| crystal | space group | theory | result |
|---|---|---|---|
| cubic Ni9S8 | Fm-3m, cubic | r²SCAN | avg. Bader vol. (Ni) 11.0 Å³; avg. Bader vol. (S) 18.9 Å³ |
| CaYPt2Ga2 | P-3m1 | r²SCAN | avg. Bader vol. (Ca) 13.8 Å³; avg. Bader vol. (Y) 14.4 Å³; avg. Bader vol. (Pt) 29.4 Å³; avg. Bader vol. (Ga) 18.3 Å³ |